Calculated properties

Crystal; Space group; Theory; Colour CIELAB (L*); Colour CIELAB (a*); Colour CIELAB (b*); Colour CIELAB (C*)
La2 Pd1 Pt3 Sn4; P-4m2; r2SCAN; 76; -3; 15; 15
Bi8 Cu3 La4; P-4m2; r2SCAN+rVV10; 74; 0.00; -3; 3
Ca3 In4 Zn2; C2/m; r2SCAN; 83; 2; 7; 8
Pd1 Sm1 Sn1; Pnma; r2SCAN; 71; 2; 3; 4
ZrNbCu2Sn4; P4mm; r2SCAN; 79; -2; 3; 4
Mg5RhPt6; Immm; r2SCAN; 83; 0.00; 2; 2
Ir1 Ni5; P-62m; r2SCAN; 86; 0.00; 1; 1
Ca2Pt4GeSi3; P-4m2; r2SCAN; 83; 0.00; 13; 13
Au1 Ni2 Sb2 Sn2; R-3m; r2SCAN; 83; 0.00; 2; 2
C2 In1 S1 Y4; P-6m2; r2SCAN; 66; 1; 13; 13
La2Zn3GaAl4; P-4m2; r2SCAN; 81; 2; -1; 2
Au1 Si1 Yb1; Imm2; r2SCAN; 72; -2; 1; 2